Simulation summary

r2SCAN meta-GGA gives monoclinic sodium tin oxide (Na₂SnO₃) (space group C2/m) an average electron effective mass of 0.36 m_e. r2SCAN meta-GGA predicts that tetragonal V₃W₄Mo intermetallic (space group P4/mmm) has an average Bader volume of V of 10.2 Å³, an average Bader volume of W of 18.2 Å³ and an average Bader volume of Mo of 14.7 Å³. r2SCAN meta-GGA predicts that Sc8C3N (space group R-3m) has a bulk elastic modulus of 94 GPa. r2SCAN meta-GGA predicts that MgIn2 (space group P2/m) has a worst-axis resistivity scaling figure of merit ρ0 × λ of 9.95 ×10⁻¹⁶ Ω m². r2SCAN+rVV10 gives RbTlCu2Se2 (space group Cmcm) a ΔE_hull of 57 meV atom⁻¹, a cohesive energy of 3.33 eV atom⁻¹, a mass density of 5.90 g/cm3 and an E_form (SOC) of -0.502 eV atom⁻¹. r2SCAN meta-GGA gives cubic dysprosium rhodium germanide (Dy₄Rh₇Ge₆) (space group Im3̄m) a partial DOS of Dy 5d states at EF per eV and Dy atom of 0.56, a partial DOS of Rh 4d states at EF per eV and Rh atom of 0.48, a partial DOS of Ge 4s states at EF per eV and Ge atom of 0.032 and a partial DOS of Ge 4p states at EF per eV and Ge atom of 0.35. r2SCAN meta-GGA predicts that orthorhombic V₃CSb (space group Cmcm) has a N(EF) of 0.61 per eV per atom. r2SCAN+rVV10 gives monoclinic strontium tin arsenide (Sr₃Sn₂As₄) (space group P2₁/c) a distance between the nearest tin and arsenic atoms of 2.57 Å and a distance between the nearest strontium and arsenic atoms of 3.12 Å. r2SCAN meta-GGA gives monoclinic FeSeS (space group P2/m) a m*_DOS (electrons) of 5.0 m_e, an effective conduction band density of states (300 K) of 2.8e+20 cm⁻³, an energy offset of the second conduction band from the first of 0.12 eV, a valence-band hole effective mass of 0.89 m_e, a valence-band density-of-states effective mass of 1.4 m_e and a Nv at room temperature of 4.1e+19 cm⁻³. r2SCAN+rVV10 gives rhombohedral francium ruthenium chloride (FrRuCl₆) (space group R3̄m) an average Bader volume of Fr of 43.4 Å³, an average Bader volume of Ru of 11.8 Å³ and an average Bader volume of Cl of 30.1 Å³. HSE06 hybrid DFT gives triclinic potassium zirconium oxide (K₄ZrO₄) (space group P1̄) a theoretical min. direct gap of 4.48 eV and a theoretical SOC-corrected band gap of 4.42 eV. r2SCAN + SOC gives tetragonal lithium aluminum selenide (LiAl₅Se₈) (space group P4̄2m) a valence-band spin splitting Δv of 0.00 meV and a magnitude of the conduction-band spin splitting of 0.00 meV. r2SCAN meta-GGA gives FeNiRuAl (space group F-43m) an ωp of 4.79 eV, an rms electron group velocity at EF of 4.55 ×10⁵ m/s, a product of electrical resistivity ρ and carrier mean free path λ of 14.0 ×10⁻¹⁶ Ω m² and a transport spin polarization Pt of 85 %. r2SCAN meta-GGA gives hexagonal CaIrIn intermetallic (space group P6̄2m) an average Bader volume of Ca of 13.3 Å³, an average Bader volume of Ir of 30.2 Å³ and an average Bader volume of In of 21.1 Å³. r2SCAN meta-GGA gives orthorhombic YAu₂ intermetallic (space group Cmcm) a worst-axis resistivity scaling figure of merit ρ0 × λ of 21.3 ×10⁻¹⁶ Ω m². r2SCAN meta-GGA predicts that ZrNbAu2Ge4 (space group P4mm) has a partial DOS of Zr 4d states at EF per eV and Zr atom of 0.44, a partial DOS of Nb 4d states at EF per eV and Nb atom of 0.54, a partial DOS of Au 5d states at EF per eV and Au atom of 0.053, a partial DOS of Ge 4s states at EF per eV and Ge atom of 0.023 and a partial DOS of Ge 4p states at EF per eV and Ge atom of 0.17.